Simulation summary

WCrAl [P3m1] was studied in DFT-r2SCAN, where its Vzz at the Al nucleus equals 1.71 ×10²¹ V/m², its asymmetry parameter η of the Al EFG tensor equals 0.00, its magnitude of CQ(Al) equals 6.04 MHz and its highest Al NQR frequency equals 1.81 MHz. Mg6 Si3 Sr2 [P-62m] was studied in DFT-r2SCAN, where its Vzz at the Sr nucleus equals -1.24 ×10²¹ V/m², its asymmetry parameter η of the Sr EFG tensor equals 0.00, its magnitude of CQ(Sr) equals 9.17 MHz, its highest Sr NQR frequency equals 1.53 MHz, its Vzz at the Si nucleus equals -1.62 ×10²¹ V/m² and its asymmetry parameter η of the Si EFG tensor equals 0.86. TlSn2VF8 [P-1] was studied in r2SCAN+U, where its Vzz at the Tl nucleus equals 13.1 ×10²¹ V/m², its asymmetry parameter η of the Tl EFG tensor equals 0.69, its Vzz at the Sn nucleus equals -22.4 ×10²¹ V/m², its asymmetry parameter η of the Sn EFG tensor equals 0.41, its Vzz at the V nucleus equals -7.30 ×10²¹ V/m² and its asymmetry parameter η of the V EFG tensor equals 0.20. C6 Mn22 Si1 [Fm-3m] was studied in DFT-r2SCAN, where its Vzz at the Si nucleus equals 0.46 ×10²¹ V/m², its asymmetry parameter η of the Si EFG tensor equals 0.00, its Vzz at the C nucleus equals 0.76 ×10²¹ V/m² and its asymmetry parameter η of the C EFG tensor equals 0.48. Within DFT-r2SCAN, Nb1 Ni4 Ru1 [F-43m] is found to have a Vzz at the Nb nucleus of 0.00 ×10²¹ V/m², a Vzz at the Ni nucleus of 1.17 ×10²¹ V/m², an asymmetry parameter η of the Ni EFG tensor of 0.00, a magnitude of CQ(Ni) of 4.59 MHz, a highest Ni NQR frequency of 2.30 MHz and a Vzz at the Ru nucleus of 0.00 ×10²¹ V/m². Hf3Zr3MnSn2 [P-62m] was studied in DFT-r2SCAN, where its Vzz at the Sn nucleus equals 13.8 ×10²¹ V/m² and its asymmetry parameter η of the Sn EFG tensor equals 0.02. Within DFT-r2SCAN, Be1 Nb1 Si1 [Pnma] is found to have a Vzz at the Nb nucleus of 3.68 ×10²¹ V/m², an asymmetry parameter η of the Nb EFG tensor of 0.89, a magnitude of CQ(Nb) of 28.5 MHz, a highest Nb NQR frequency of 4.42 MHz, a Vzz at the Be nucleus of 0.31 ×10²¹ V/m² and an asymmetry parameter η of the Be EFG tensor of 0.01. Nb1 Sn2 Ti3 [P-3m1] was studied in DFT-r2SCAN, where its Vzz at the Nb nucleus equals 0.36 ×10²¹ V/m², its asymmetry parameter η of the Nb EFG tensor equals 0.00, its magnitude of CQ(Nb) equals 2.76 MHz, its highest Nb NQR frequency equals 0.460 MHz, its Vzz at the Sn nucleus equals 3.79 ×10²¹ V/m² and its asymmetry parameter η of the Sn EFG tensor equals 0.00. In1 Ir4 Sc5 [P4/mmm] was studied in DFT-r2SCAN, where its Vzz at the In nucleus equals -9.77 ×10²¹ V/m², its asymmetry parameter η of the In EFG tensor equals 0.00, its magnitude of CQ(In) equals 182 MHz and its highest In NQR frequency equals 30.4 MHz. As1 C2 Sb1 Ta4 [P-6m2] was studied in DFT-r2SCAN, where its Vzz at the C nucleus equals 0.13 ×10²¹ V/m², its asymmetry parameter η of the C EFG tensor equals 0.00, its Vzz at the Sb nucleus equals -11.0 ×10²¹ V/m², its asymmetry parameter η of the Sb EFG tensor equals 0.00, its magnitude of CQ(Sb) equals 145 MHz and its highest Sb NQR frequency equals 43.4 MHz. N2 Ni1 Zr2 [I4/mmm] was studied in DFT-r2SCAN, where its Vzz at the Ni nucleus equals 3.03 ×10²¹ V/m², its asymmetry parameter η of the Ni EFG tensor equals 0.00, its magnitude of CQ(Ni) equals 11.9 MHz, its highest Ni NQR frequency equals 5.93 MHz, its Vzz at the Zr nucleus equals 3.71 ×10²¹ V/m² and its asymmetry parameter η of the Zr EFG tensor equals 0.00. As1 Li2 Na1 S4 [I-42m] was studied in DFT-r2SCAN, where its Vzz at the Na nucleus equals 0.58 ×10²¹ V/m², its asymmetry parameter η of the Na EFG tensor equals 0.00, its magnitude of CQ(Na) equals 1.46 MHz, its highest Na NQR frequency equals 0.731 MHz, its Vzz at the Li nucleus equals 0.123 ×10²¹ V/m² and its asymmetry parameter η of the Li EFG tensor equals 0.00.